WC run on HfAgCu (space group I4mm) finished: volume = 16.2 Å³/atom
PBEsol run on Na2Li2SSe (space group P4mm) finished: lattice constant a = 4.091 Å, lattice constant c = 6.669 Å, density = 2.542 g/cm³, mean distance to the nearest neighbour = 2.619 Å
HSE06 run on anhydrous copper nitroprusside (FeCuC5N6O), biaxially strained by -2.4% in the (001) plane finished: largest spin moment on one atom = 0.778 μB, energy relative to the unstrained cell = 13.22 meV/atom, mean in-plane stress, positive in tension = -4.716 GPa
r²SCAN+D3(BJ) run on SnTeS4 (space group P2/m) finished: calculated band gap = 0.88 eV